DFT results

crystal & symmetry & method & shear modulus [GPa] & Young's modulus [GPa] \\
\hline
Th5Fe4OsC5H5 & P42/m & r2SCAN & 67 & 176 \\
V3O5 & P21/c & r2SCAN+U & 79 & 208 \\
YScVFe3 & P63mc & r2SCAN & 47 & 120 \\
AuGeP & P213 & r2SCAN+rVV10 & 69 & 175 \\
MnZr2S4 & Fd-3m & r2SCAN & 24 & 65 \\
HfNbFe4 & F-43m & r2SCAN & 95 & 239 \\
Ca2TaVO6 & P21/c & r2SCAN & 98 & 250 \\
Ca3CuNi2N3 & Cccm & PBEsol & 56 & 145 \\
TiVO3 & R-3 & r2SCAN+U & 89 & 231 \\
Mg3Te2Se & Cc & r2SCAN+rVV10 & 14 & 39 \\
AlSiTe3 & P-31m & r2SCAN+rVV10 & 18 & 45 \\
Nb2VS4 & Pmma & r2SCAN+rVV10 & 81 & 195 \\
MoCrGe4 & F222 & PBEsol & 71 & 186 \\
MoO & Pm-3m & r2SCAN & 102 & 272 \\
Y3Fe4B4H2 & I4/mmm & r2SCAN & 70 & 179 \\
NbVO5 & Pmn21 & r2SCAN & 46 & 122 \\
Co2IrB & Cmcm & r2SCAN & 103 & 274 \\
AgCd2AlS4 & Cmmm & r2SCAN+rVV10 & 31 & 83 \\
Zn2SeS & I-42d & r2SCAN+rVV10 & 32 & 85 \\
Pd3Si & P42/n & r2SCAN & 39 & 109 \\
BaFe2As2 & I4/mmm & r2SCAN & 36 & 90 \\
V4O7 & P-1 & r2SCAN+U & 92 & 243 \\
Y6FeNi & P21/m & r2SCAN & 19 & 50 \\
Ni4Mn3Fe2Si3O16 & R3m & r2SCAN & 83 & 219 \\